DFT results

When a bilayer of H-MoSeTe (Se-Mo-Te from the bottom) in AbA AbA stacking (sites lettered from the bottom, anions in capitals) is calculated with optB86b-vdW (remark: not checked against measurements; sensitive to the choice of valence shells), the stacking energy relative to AbA BcB is 87.24 meV per unit cell and the d_int (distance between the layers' facing atomic planes) is 3.945 Å.